compound & symmetry & system & theory & remark & E$_{form}$ [eV] \\
\hline
Zr3CoPtNiAl3 & P3 & neutral Al vacancy, 27-atom cell, from the pure elements & PET-OMat-S (machine-learned potential) & - & 2.5 \\
CoFeP$_4$ & P2/m & neutral vacancy on the cobalt sublattice (VCo), relative to the pure elements, supercell of 24 atoms & DFT-r2SCAN & doubtful: it includes the strain energy of another functional's geometry & 3.5 \\
Au$_5$Ba$_4$Ge$_3$ & Cm & neutral vacancy on the gold sublattice (VAu) (next to 3 Ge), relative to the pure elements, supercell of 36 atoms & DFT-PBEsol & - & 1.6 \\
ordered WS$_{0.5}$Se$_{1.5}$ & Pmm2 & neutral vacancy on the sulfur sublattice (VS), relative to the pure elements, supercell of 24 atoms & HSE06+D3(BJ) & doubtful: it includes the strain energy of another functional's geometry & 4.3 \\
SrCu2Al3 & Cmcm & neutral Cu vacancy, 24-atom cell, from the pure elements & DFT-PBEsol & - & 1.5 \\
Fe$_2$SiZr & Fm-3m & neutral vacancy on the zirconium sublattice (VZr), relative to the pure elements, supercell of 32 atoms & DFT-r2SCAN & - & 2.5 \\
Al$_8$CaNi$_4$ & C2/m & neutral vacancy on the nickel sublattice (VNi), relative to the pure elements, supercell of 26 atoms & DFT-PBEsol & - & 2.3 \\
AtO$_6$RhSr & P312 & neutral hydrogen interstitial defect (H$_{\mathrm{i}}$), relative to the pure elements, supercell of 27 atoms & BEEF-vdW & - & 2.6 \\
InNb$_{12}$Sb$_3$ & Pmmm & neutral carbon interstitial defect (C$_{\mathrm{i}}$), relative to the pure elements, supercell of 32 atoms & DFT (LDA) & doubtful: it includes the strain energy of another functional's geometry & 1.3 \\
ordered In$_{0.8}$Ga$_{0.2}$As & Cm & neutral antisite gallium on the indium sublattice (GaIn) (site 1 of 4), relative to the pure elements, supercell of 30 atoms & optB88-vdW & doubtful: the cell isn't fully relaxed & -0.2 \\
MoS$_7$SeTa$_3$ & R3m & neutral antisite selenium on the tantalum sublattice (SeTa) (site 3 of 3), relative to the pure elements, supercell of 36 atoms & DFT (LDA) & doubtful: it includes the strain energy of another functional's geometry & 4.6 \\
ordered TaW$_{0.5}$Mo$_{0.5}$C$_2$ & P3m1 & neutral antisite tantalum on the tungsten sublattice (TaW), relative to the pure elements, supercell of 32 atoms & r2SCAN+D3(BJ)-ATM+SOC & doubtful: it includes the strain energy of another functional's geometry & -0.2 \\
Al$_3$Ge$_2$La & P6$_3$/mmc & neutral hydrogen interstitial defect (H$_{\mathrm{i}}$), relative to the pure elements, supercell of 48 atoms & r2SCAN+rVV10 & doubtful: it includes the strain energy of another functional's geometry & 0.0 \\
Cu2ZnI4 & P-42m & neutral Cu-on-Zn antisite, 28-atom cell, from the pure elements & SevenNet-l3i5+D3(BJ) (machine-learned potential) & - & 1.1 \\
Al$_7$Ti & P2/m & neutral antisite aluminum on the titanium sublattice (AlTi), 32-atom simulation cell, Ti-rich chemical potentials & DFT-HSE06 & doubtful: it includes the strain energy of another functional's geometry & 1.0 \\
Ba$_3$N$_2$NiO & P4/mmm & neutral interstitial barium (Ba$_{\mathrm{i}}$), relative to the pure elements, supercell of 28 atoms & GAM & doubtful: it includes the strain energy of another functional's geometry & 4.7 \\
As$_3$GaIn$_2$ & Pm & neutral antisite indium on the gallium sublattice (InGa) (site 1 of 2), relative to the pure elements, supercell of 24 atoms & SCAN+rVV10 & doubtful: it includes the strain energy of another functional's geometry & 0.1 \\
Al$_2$CoCu$_3$Hf$_2$ & P3m1 & neutral vacancy on the cobalt sublattice (VCo), relative to the pure elements, supercell of 32 atoms & PET-OMat-S (machine-learned potential) & - & 1.7 \\
ordered Mg$_{0.5}$Hg$_{0.5}$Te & P-4m2 & neutral vacancy on the mercury sublattice (VHg), relative to the pure elements, supercell of 32 atoms & PBEsol+D3 & doubtful & 1.7 \\
AsF$_5$ORb$_2$ & I4mm & neutral vacancy on the rubidium sublattice (VRb), relative to the pure elements, supercell of 36 atoms & MACE-MPA-0+D3(BJ) (machine-learned potential) & - & 4.6 \\
La$_2$PdRu & Fm-3m & neutral antisite ruthenium on the lanthanum sublattice (RuLa), relative to the pure elements, supercell of 32 atoms & DFT-HSE06 & doubtful: it includes the strain energy of another functional's geometry & 2.9 \\
AsBiSc$_2$Zr$_2$ & I4mm & neutral vacancy on the bismuth sublattice (VBi), relative to the pure elements, supercell of 30 atoms & r2SCAN+SOC & - & 3.6 \\
Mo$_4$Ta$_3$Ti & P4/mmm & neutral vacancy on the tantalum sublattice (VTa) (site 1 of 3), relative to the pure elements, supercell of 32 atoms & DFT-HSE06 & doubtful: it includes the strain energy of another functional's geometry & 4.4 \\
Al$_5$Co$_2$ & P6$_3$/mmc & neutral antisite aluminum on the cobalt sublattice (AlCo) (6-fold site), 28-atom simulation cell, Co-rich chemical potentials & DFT-r2SCAN & - & 4.4 \\
MnPd6In & P4/mmm & neutral Pd-on-In antisite, 32-atom cell, from the pure elements & SevenNet-0 (machine-learned potential) & - & 1.9 \\
CoGe$_2$RuSr & I-4m2 & neutral interstitial ruthenium (Ru$_{\mathrm{i}}$), relative to the pure elements, supercell of 25 atoms & BEEF-vdW & doubtful: it includes the strain energy of another functional's geometry & 2.3 \\
CdZnO2 & Cm & neutral Zn vacancy (site 3 of 4), 32-atom cell, from the pure elements & DFT-r2SCAN & - & 5.7 \\
C$_6$NbTa$_5$ & P-3m1 & neutral boron interstitial defect (B$_{\mathrm{i}}$), relative to the pure elements, supercell of 48 atoms & r2SCAN-L & doubtful: it includes the strain energy of another functional's geometry & 3.7 \\
Ga$_3$In$_4$Sr & P4/mmm & neutral vacancy on the strontium sublattice (VSr), relative to the pure elements, supercell of 32 atoms & DFT-r2SCAN & - & 2.1 \\
MoNi$_8$ & I4/mmm & neutral vacancy on the nickel sublattice (VNi) (next to 2 Mo and 10 Ni), 27-atom simulation cell, Mo-rich chemical potentials & MACE-MPA-0 (machine-learned potential) & - & 1.6 \\
CHfRuW & P-6m2 & neutral interstitial carbon (C$_{\mathrm{i}}$), relative to the pure elements, supercell of 32 atoms & PET-MAD-S 1.6 (machine-learned potential) & - & -0.1 \\
IrPd$_2$Te$_6$ & P-31m & neutral vacancy on the tellurium sublattice (VTe), relative to the pure elements, supercell of 27 atoms & DFT-HSE06 & doubtful: it includes the strain energy of another functional's geometry & 1.9 \\